First-principles data

According to PBEsol, the (001) surface of scheelite-type BaWO4 (space group I41/a) (12.5 Å film) has a surface energy per unit area of 0.39 J/m².
At the HSE06 level, the (010) surface of SrCaGa2 (space group Amm2) (4.1 Å film) (remark: doubtful: it includes the strain energy of another functional's geometry) shows a surface energy per unit area of 0.59 J/m².
At the PBEsol+D3 level, a (110) slab of orthorhombic Cd₂Se₃Zn (space group Cmc2₁, no. 36) (12.3 Å thick) (remark: doubtful: it includes the strain energy of another functional's geometry) shows a surface energy per unit area of 0.53 J/m².
At the HSE12s level, the (100) surface of LaIrSn3 (space group I4mm) (11.9 Å film) (remark: doubtful: it includes the strain energy of another functional's geometry) shows a surface energy per unit area of 0.83 J/m².
At the WC level, a (101̄1) slab of rhombohedral Ge₂Mg₂Rh₃ (space group R3̄m, no. 166) (10.9 Å thick) (remark: doubtful: it includes the strain energy of another functional's geometry) shows a surface energy per unit area of 1.80 J/m².
At the PET-OMAD-S (machine-learned potential) level, the (10-10) surface of Y4PdAg2Ga (space group R-3m) (5.8 Å film) shows a surface energy per unit area of 1.11 J/m².
According to PBEsol, the (100) surface of AgSbSe3 (space group C2/m) (6.8 Å film) has a surface energy per unit area of 0.15 J/m².
At the r2SCAN+D3(BJ) level, a (101̄0) slab of rhombohedral In₃Se (space group R3̄m, no. 166) (6.8 Å thick) (remark: doubtful: it includes the strain energy of another functional's geometry) shows a surface energy per unit area of 0.45 J/m².